Calculations on zincblende AlN with 2.08% B cation substitution (stress-free, one quasi-random Al47BN48 cell) with r²SCAN (remark: not checked against measurements) yield an a-axis length of 4.355 Å.

With transition-state theory on HSE06-D3(BJ)//r2SCAN+rVV10, we obtain for the etch step (*Si)2(*SiH)Si(OH) + HBr(g) → (*Si)2SiBr(OH) + *SiH2 (HBr breaking the Si-Si dimer bond) on silicon (100)-(2×1) whose dimers each hold one OH and one hydrogen, with all OH on the same side of the row (1.18 nm² cell) (remark: r2SCAN+rVV10 missed its lab check on barriers) a log10 of the rate of passing over the activation barrier in s⁻¹ per available site, gas reactant at 1 Torr, 25 °C of -7.3, a log10 of the rate of passing over the activation barrier in s⁻¹ per available site, gas reactant at 1 Torr, 250 °C of -3.1, a log10 of the rate of passing over the activation barrier in s⁻¹ per available site, gas reactant at 1 Torr, 600 °C of -0.7, a log10 k_ads→TS (s⁻¹) at 25 °C, adsorbed state as reactant of -5.1, a log10 k_ads→TS (s⁻¹) at 250 °C, adsorbed state as reactant of 2.7 and a log10 k_ads→TS (s⁻¹) at 600 °C, adsorbed state as reactant of 6.9.

With CCSD(T)//ωB97X-D3(BJ), we obtain for bond breaking in a free PbCl molecule to give neutral Pb and Cl atoms (remark: not checked against measurements; an atom's spin-orbit lowering may be too small) a dissociation energy at 0 K of 3.23 eV.

With rev-vdW-DF2, we obtain for the reaction SiHI3* → SiHI2* + I* on Si-terminated C49-TiSi2(021) (axes a < c < b) (remark: this method missed its lab check; the saddle is mainly another motion than the bond's breaking) a transition-state energy relative to the adsorbed reactant of 0.14 eV and an energy of the activated complex relative to the reactant in the gas phase of -0.51 eV.

With CCSD(T)//ωB97X-D3(BJ), we obtain for the gas-phase bond fission of MoHF5 yielding MoF5 + H (remark: not checked against measurements; some of this molecule's thresholds have a large triples correction) a dissociation energy at 0 K of 1.17 eV.

Calculations on an inhibitor layer of 1,2-ethanedithiol (bound by ethanedithiol + NH2* → C2H5S2* + NH3) on amorphous Si3N4 with 4.3×10¹⁴ cm⁻² NH2 and 4.3×10¹⁴ cm⁻² NH (1.16 nm² cell) with r2SCAN+rVV10 (remark: this method missed its lab check on layers' densities and losses; one patch of a glass that a learned potential made; the slab has a lower form; this layer may not form) yield a reaction energy per additional molecule on increasing the coverage from 0 to 0.9 nm⁻² of -0.49 eV, a reaction energy per additional molecule on increasing the coverage from 0.9 to 1.7 nm⁻² of -0.35 eV, a reaction energy per additional molecule on increasing the coverage from 1.7 to 2.6 nm⁻² of -0.39 eV, a reaction energy per additional molecule on increasing the coverage from 2.6 to 3.4 nm⁻² of 0.06 eV and a reaction energy per additional molecule on increasing the coverage from 3.4 to 4.3 nm⁻² of 0.30 eV.

Calculations on SiCl3CH2CHCH2* dissociation to SiCl2CH2CHCH2* + Cl* on Si-terminated IrSi(011) (cell axes ordered b < a < c) with r2SCAN+rVV10//rev-vdW-DF2 (remark: not checked against measurements) yield a reaction energy relative to isolated adsorbed species, without coadsorbate interactions of -1.75 eV.

Calculations on a vacancy of In in bixbyite In2O3 (space group Ia-3) (on the In site with 6 O neighbours at a mean 2.19 Å, net spin 2 μB at charge +1 and 1 μB at charge 0) with r²SCAN (remark: the same atoms are lower as another defect; this method missed its lab check) yield a (+/0) thermodynamic transition level above the valence band edge of 0.30 eV and a (+/0) thermodynamic transition level below the conduction band edge of 1.37 eV.

Calculations on fcc Ir0.75Rh0.25 with random site occupancy with r²SCAN yield a cell parameter a of 3.834 Å, a mean nearest-neighbour Ir-Ir distance of 2.710 Å, an average Ir-Rh bond length of 2.712 Å and a mean nearest-neighbour Rh-Rh distance of 2.716 Å.

Calculations on an O atom (neighbours Ga at 2.01 Å (which has 5 O), Zn at 2.07 Å (5 O), In at 2.16 Å (4 O), In at 2.35 Å (6 O); 2.1 Å from the defect) at an O vacancy (charge +1; the missing O was bonded to 2 In and 1 Ga; nearest metals In at 1.9 Å, In at 2.0 Å, Ga at 2.1 Å, Ga at 2.9 Å and In at 3.5 Å) in low-density non-crystalline InGaZnO4 (mass density 5.24 g/cm³) with r²SCAN (remark: a learned potential made the glass; this form is never the stable one in HSE06) yield a s-projected atomic spin population (PAW sphere) of 0.010 electrons and a p-projected spin density integrated over the atomic PAW sphere of 0.083 electrons.

With PBEsol, we obtain for random vacancies on the Mo sublattice of trimolybdenum silicide (space group Pm-3n, No. 223) (3.1 per 100 lattice sites, or 4% of the Mo sites) a typical d_NN(Si–Si) of 4.14 Å, a typical nearest-neighbor distance from Si to Mo of 2.64 Å and a typical d_NN(Mo–Mo) of 2.41 Å.

With ωB97M-V//ωB97X-D3(BJ), we obtain for the gas-phase dissociation TaCl4(OMe)⁺ → TaCl4⁺ + OCH3 (remark: not checked against measurements) a ΔE_diss(0 K) of 1.41 eV.

Calculations on an adlayer of Cp on Al-terminated Al3Ta(110) (1.86 nm² cell) with rev-vdW-DF2 (remark: not checked against measurements) yield an average formation energy per adsorbed species at 3.8 per square nanometre, relative to CH4 and H2 in the gas phase of 5.28 eV, an average formation energy per adsorbed species at 4.3 per square nanometre, relative to CH4 and H2 in the gas phase of 5.42 eV, an average formation energy per adsorbed species at 4.8 per square nanometre, relative to CH4 and H2 in the gas phase of 5.76 eV and an average formation energy per adsorbed species at 5.4 per square nanometre, relative to CH4 and H2 in the gas phase of 6.03 eV.

Calculations on the reaction Ge-H* + SiH3Cl → Ge-Cl* + SiH4 on Ge(100)-(2×1):H with one H per dimer atom (1.28 nm² cell) with rev-vdW-DF2//r2SCAN+rVV10 (remark: r2SCAN+rVV10 missed its lab check on barriers; a lower path may exist) yield a reaction barrier from the adsorbed state of 1.41 eV and a transition-state energy relative to the separated reactants of 1.16 eV.

With HSE06 on r2SCAN geometries, we obtain for a vacant nitrogen site at a basal (0001) fault of type I2 in aluminum nitride (space group P6_3mc, No. 186) (charge +1) (remark: not checked against measurements) a dopant segregation energy at the site closest to the fault plane, taken from the side of the polar fault with the lower dopant energy, negative values meaning segregation is favored of 0.193 eV and a minimum segregation energy over sites near the planar fault, for the side of the polar fault on which the defect has the lower energy, negative if bound to the fault of 0.037 eV.

With r²SCAN, we obtain for barium titanate (space group P4mm, No. 99) (tetragonal perovskite structure, in shear on (010) along [001], other stresses relaxed) (remark: in r2SCAN the structure is unstable, or nearly so, even before it's strained) a τ_true(γ = 12.2%) of 9.50 GPa, a τ_true(γ = 14%) of 9.92 GPa, a τ_true(γ = 14.8%) of 9.97 GPa, a τ_true(γ = 15.8%) of 9.89 GPa and a τ_true(γ = 17.5%) of 9.22 GPa.